Simulation summary

| compound | space group | functional | result |
|---|---|---|---|
| lanthanum platinum sulfide La₄PtS₇ | C2/m | DFT (r2SCAN) | stiffness matrix element C11 98.1 GPa; stiffness matrix element C12 41.0 GPa; stiffness matrix element C13 40.6 GPa; stiffness matrix element C22 146 GPa; stiffness matrix element C23 66.8 GPa; stiffness matrix element C33 88.9 GPa |
| Ti₅Sb₃S | P6₃/mcm | DFT (r2SCAN) | magnitude of the S quadrupole coupling constant 3.19 MHz; max. NQR freq. (S) 1.59 MHz |
| yttrium ruthenium indium germanide Y₃RuIn₃Ge₂ | P-62m | DFT (r2SCAN) | imaginary part of the dielectric constant due to interband transitions at 0.5 eV 8.6; imaginary part of the dielectric constant due to interband transitions at 0.75 eV 14; imaginary part of the dielectric constant due to interband transitions at 1 eV 19; imaginary part of the dielectric constant due to interband transitions at 1.25 eV 19; imaginary part of the dielectric constant due to interband transitions at 1.5 eV 20; imaginary part of the dielectric constant due to interband transitions at 2 eV 17 |
| strontium indium niobium oxide SrInNbO₅ | C2/c | DFT (r2SCAN) | effective mass of electrons 0.63 mₑ |